First-principles data

La4Se5S (space group P-1) was studied in PBEsol (remark: without LO-TO splitting), where its maximum zone-center phonon frequency (no LO-TO splitting) equals 229 cm-1.
ordered HfSi0.5Ge0.5O4 (space group C222) was studied in r2SCAN (remark: without LO-TO splitting), where its maximum zone-center phonon frequency (no LO-TO splitting) equals 888 cm-1.
Within PET-OMat-S (machine-learned potential), Ge2Sn5C (space group Pmm2) (remark: without LO-TO splitting) is found to have a maximum zone-center phonon frequency (no LO-TO splitting) of 502 cm-1.
CuAl2-type AgIn2 (-3% biaxial strain parallel to (001)) was studied in r2SCAN (remark: without LO-TO splitting), where its maximum zone-center phonon frequency (no LO-TO splitting) equals 162 cm-1.